compound & symmetry & method & total magnetic moment per atom [μB/atom] \\
\hline
cesium beryllium fluoride CsBeF₃ & #221 & r2SCAN0 & 0.00 \\
barium bismuth indium telluride Ba₂BiInTe₅ & #36 & r2SCAN+rVV10 & 0.00 \\
niobium oxide Nb₅O₁₁ & #115 & r²SCAN & 0.13 \\
V4Cr3Sn & Im-3m & PBE & 0.00 \\